* Ag₁₈N₆O₁₈RhSe₅ in P1: r²SCAN bulk elastic modulus 57 GPa
* GeSe₆Si₂ in C2/c: r2SCAN+rVV10 bulk elastic modulus 27 GPa
* Mg31WC48 in Cm: r²SCAN bulk elastic modulus 119 GPa
* Fe2Zn5 in P3m1: r²SCAN bulk elastic modulus 106 GPa
* ErO₆Sm₃ in Ia3̄: r²SCAN bulk elastic modulus 145 GPa
* IrZr₂ in I4/mcm: r²SCAN bulk elastic modulus 140 GPa
* CPbZr₃ in Pm3̄m: r²SCAN bulk elastic modulus 135 GPa
* Y2Cu3 in Cmce: r²SCAN bulk elastic modulus 84 GPa
* Ag₃Mg₅ in I4/mcm: PBEsol bulk elastic modulus 60 GPa
* Ca₇Hf₁₂O₃₂Pb in Cm: r²SCAN bulk elastic modulus 124 GPa
* AuIr₁₇Mg₃₆ in P4/mmm: r²SCAN bulk elastic modulus 82 GPa
* Se₇Sn₅ in C2/m: r²SCAN bulk elastic modulus 28 GPa
* In₄Sb₂Se₉ in P2₁/m: r2SCAN+rVV10 bulk elastic modulus 29 GPa
* Ca₇Ir₁₆NbO₄₈ in C2/m: r²SCAN bulk elastic modulus 123 GPa
* Cu₅La₅Ni₂ in C2/m: r²SCAN bulk elastic modulus 60 GPa
* PbMn15O4F24 in Cm: r2SCAN+U bulk elastic modulus 102 GPa